| compound | case | functional | remark | κ⊥ (static, perpendicular to c, fixed strain) | εzz (static, z ∥ c) at constant strain |
|---|---|---|---|---|---|
| Ca-Si co-doped wurtzite AlN with 16.7% Ca and 16.7% Si on the cation sites | cell and ions relaxed to zero stress, single Al₃₂Ca₈Si₈N₄₈ SQS cell | r2SCAN+rVV10 | - | 9.11 | 10.88 |
| wurtzite AlN with Ca on 16.7% of the cation sites and Ti on 16.7% of the cation sites | (0001) film at -2% biaxial strain, one quasi-random Al32Ca8Ti8N48 cell | PBEsol | not checked against measurements | 10.62 | 12.97 |
| yttrium-doped wurtzite Al₀.₆₇Sc₀.₃₃N (12.5% of cation sites) | cell and ions relaxed to zero stress, single Al₂₆Sc₁₆Y₆N₄₈ SQS cell | LDA | - | 10.79 | 16.23 |
| Be-Si co-doped wurtzite AlN with 12.5% Be and 12.5% Si on the cation sites | cell and ions relaxed to zero stress, single Al₃₆Be₆Si₆N₄₈ SQS cell | r2SCAN+rVV10 | - | 8.41 | 9.96 |
| indium-doped wurtzite GaN (16.7% of cation sites) | (0001) film, equibiaxial strain -1%, one SQS realization, cell contents Ga₄₀In₈N₄₈ | LDA | not checked against measurements | 10.04 | 11.25 |
| lutetium-doped wurtzite GaN (4.17% of cation sites) | cell and ions relaxed to zero stress, single Ga₄₆Lu₂N₄₈ SQS cell | r2SCAN+rVV10 | not checked against measurements | 9.69 | 10.76 |
| Li-Ti co-doped wurtzite AlN with 2.08% Li and 4.17% Ti on the cation sites | cell and ions relaxed to zero stress, single Al₄₅Ti₂LiN₄₈ SQS cell | PBEsol | - | 8.71 | 10.65 |
| Ga-Gd co-doped wurtzite AlN with 16.7% Ga and 16.7% Gd on the cation sites | cell and ions relaxed to zero stress, single Al₃₂Ga₈Gd₈N₄₈ SQS cell | LDA | - | 10.12 | 12.03 |
| wurtzite AlN with Be on 25% of the cation sites and Sn on 25% of the cation sites | stress-free, one quasi-random Al24Be12Sn12N48 cell | r2SCAN+rVV10 | - | 10.48 | 12.22 |
| B-Y co-doped wurtzite AlN with 4.17% B and 4.17% Y on the cation sites | cell and ions relaxed to zero stress, single Al₄₄B₂Y₂N₄₈ SQS cell | r2SCAN | - | 8.54 | 9.78 |
| wurtzite ZnO with Li on 8.33% of the cation sites and Sc on 8.33% of the cation sites | stress-free, one quasi-random Zn40Li4Sc4O48 cell | LDA | not checked against measurements | 9.04 | 11.31 |
| Ca-Ti co-doped wurtzite AlN with 8.33% Ca and 8.33% Ti on the cation sites | cell and ions relaxed to zero stress, single Al₄₀Ca₄Ti₄N₄₈ SQS cell | HSE06 | - | 8.88 | 11.26 |
| Zn-Si co-doped wurtzite AlN with 16.7% Zn and 16.7% Si on the cation sites | cell and ions relaxed to zero stress, single Al₃₂Zn₈Si₈N₄₈ SQS cell | r2SCAN+rVV10 | - | 8.52 | 9.68 |
| ytterbium-doped wurtzite AlN (8.33% of cation sites) | cell and ions relaxed to zero stress, single Al₄₄Yb₄N₄₈ SQS cell | LDA | - | 8.54 | 10.41 |
| wurtzite Al0.83Sc0.17N with In on 8.33% of the cation sites | stress-free, one quasi-random Al36Sc8In4N48 cell | r2SCAN+rVV10 | - | 8.92 | 11.14 |
| scandium-doped wurtzite AlN (27.1% of cation sites) | cell and ions relaxed to zero stress, single Al₃₅Sc₁₃N₄₈ SQS cell | LDA | - | 9.49 | 12.69 |
| dysprosium-doped wurtzite GaN (25% of cation sites) | cell and ions relaxed to zero stress, single Ga₃₆Dy₁₂N₄₈ SQS cell | PBEsol | not checked against measurements | 11.60 | 14.10 |
| w-AlN | (0001) film, biaxial in-plane strain of +1% | LDA | not checked against measurements | 8.21 | 9.75 |
| Mg-Ge co-doped wurtzite AlN with 25% Mg and 25% Ge on the cation sites | cell and ions relaxed to zero stress, single Al₂₄Mg₁₂Ge₁₂N₄₈ SQS cell | r2SCAN+rVV10 | - | 8.51 | 9.64 |
| wurtzite Al₀.₆₇Sc₀.₃₃N in which Mg replaces 8.33% of the cations and O replaces 8.33% of the anions | cell and ions relaxed to zero stress, single Al₂₈Sc₁₆Mg₄N₄₄O₄ SQS cell | LDA | - | 9.66 | 15.24 |
| wurtzite GaN with In on 8.33% of the cation sites | (0001) film at -2% biaxial strain, one quasi-random Ga44In4N48 cell | r2SCAN | not checked against measurements | 9.36 | 10.72 |
| w-GaN | (0001) film, biaxial in-plane strain of 0% | PBEsol | not checked against measurements | 10.11 | 11.19 |
| yttrium-doped wurtzite GaN (8.33% of cation sites) | (0001) film, equibiaxial strain +3%, one SQS realization, cell contents Ga₄₄Y₄N₄₈ | r2SCAN | not checked against measurements | 11.30 | 12.31 |
| wurtzite Ga0.75Sc0.25N with La on 16.7% of the cation sites | stress-free, one quasi-random Ga28Sc12La8N48 cell | r2SCAN | not checked against measurements | 13.91 | 17.13 |
| wurtzite ZnO with Mg on 66.7% of the cation sites | (0001) film at -3% biaxial strain, one quasi-random Mg32Zn16O48 cell | r2SCAN | not checked against measurements | 6.00 | 6.68 |
| Li-B co-doped wurtzite ZnO with 8.33% Li and 8.33% B on the cation sites | cell and ions relaxed to zero stress, single Zn₄₀Li₄B₄O₄₈ SQS cell | LDA | not checked against measurements | 9.82 | 9.88 |
| Mg-Hf co-doped wurtzite AlN with 16.7% Mg and 16.7% Hf on the cation sites | (0001) film, equibiaxial strain +3%, one SQS realization, cell contents Al₃₂Mg₈Hf₈N₄₈ | r2SCAN+rVV10 | not checked against measurements | 9.37 | 14.50 |
| Ga-Lu co-doped wurtzite AlN with 4.17% Ga and 4.17% Lu on the cation sites | cell and ions relaxed to zero stress, single Al₄₄Ga₂Lu₂N₄₈ SQS cell | HSE06 | - | 8.00 | 9.51 |
| lanthanum-doped wurtzite Ga₀.₇₅Sc₀.₂₅N (8.33% of cation sites) | cell and ions relaxed to zero stress, single Ga₃₂Sc₁₂La₄N₄₈ SQS cell | HSE06 | not checked against measurements | 11.42 | 14.50 |
| Ca-Ti co-doped wurtzite AlN with 8.33% Ca and 8.33% Ti on the cation sites | (0001) film, equibiaxial strain +1%, one SQS realization, cell contents Al₄₀Ca₄Ti₄N₄₈ | PBEsol | not checked against measurements | 9.78 | 12.50 |
| lanthanum-doped wurtzite GaN (8.33% of cation sites) | (0001) film, equibiaxial strain 0%, one SQS realization, cell contents Ga₄₄La₄N₄₈ | r2SCAN | not checked against measurements | 11.20 | 12.54 |
| Sc-doped wurtzite GaN (50% of cations replaced), dopants in full columns along [0001] | supercell of Ga₂₄Sc₂₄N₄₈, σij = 0 for all components | PBEsol | not checked against measurements | 11.77 | 15.26 |